DFT results

We ran r2SCAN+rVV10 on P-4m2 InGaAs2(100) [zincblende (110)] on F-43m GaSb(110) and found that its work of separation per unit area is 1.46 J/m2, its minimum distance across the interface d_min is 2.46 Å and its interface dipole barrier is 0.174 eV.
We ran r2SCAN+rVV10 with HSE06 band edges on Ca5P3O12F (11-20) [P63/m] on TiO2 (110) [P42/mnm], fit 2 and found that its valence band offset Ev(film) − Ev(substrate) is -0.396 eV and its conduction band offset Ec(film) − Ec(substrate) is 3.77 eV.
We ran r2SCAN+rVV10 on the Cu (100) [Fm-3m]/InVO4 (011) [Cmcm] interface and found that its minimum distance across the interface d_min is 1.92 Å and its interface dipole barrier is -0.790 eV.
When HfSiO4 (100) [I41/amd] on Sr2PdO3 (101) [Immm] is calculated with r2SCAN+rVV10 with HSE06 band edges, the valence band offset Ev(film) − Ev(substrate) is -3.01 eV and the conduction band offset Ec(film) − Ec(substrate) is 2.25 eV.